First-principles data

Compound & Symmetry & Case & Functional & Average outward breathing displacement of the defect's nearest neighbours [Å] & max. displacement of host atoms [Å] \\
\hline
CoFe$_{6}$Pt & R-3m & neutral platinum vacancy (VPt), supercell size: 32 atoms & PBEsol & -0.072 & 0.157 \\